First-principles data

When K2MgTiTe4 (space group I-42m) is calculated with PBEsol (remark: without LO-TO splitting), the highest-frequency Γ mode without LO–TO splitting is 283 cm^-1.
We ran PET-OMat-S (machine-learned potential) on SnZn3Te4 (space group P-43m, No. 215) (remark: without LO-TO splitting) and found that its highest-frequency Γ mode without LO–TO splitting is 153 cm^-1.
When TiNbRh4Al2 (space group Pmm2, No. 25) is calculated with SevenNet-l3i5 (machine-learned potential) (remark: without LO-TO splitting), the highest-frequency Γ mode without LO–TO splitting is 328 cm^-1.
We ran r2SCAN on BaHfAs2O8 (space group C2/m, No. 12) (in the BaTiAs2O8 lattice) (remark: without LO-TO splitting) and found that its highest-frequency Γ mode without LO–TO splitting is 971 cm^-1.
We ran PBEsol on Sr2MgAu (space group Amm2) (remark: without LO-TO splitting) and found that its highest-frequency Γ mode without LO–TO splitting is 228 cm^-1.
When FePt5 (space group Cmmm) is calculated with r2SCAN (remark: without LO-TO splitting), the highest-frequency Γ mode without LO–TO splitting is 200 cm^-1.
We ran rVV10 on SnCdTe2 (space group P3m1, No. 156) (remark: without LO-TO splitting) and found that its highest-frequency Γ mode without LO–TO splitting is 161 cm^-1.
We ran PBEsol on MgAgZn2 (space group P4/mmm, No. 123) (in the MgPdZn2 lattice) (remark: without LO-TO splitting) and found that its highest-frequency Γ mode without LO–TO splitting is 297 cm^-1.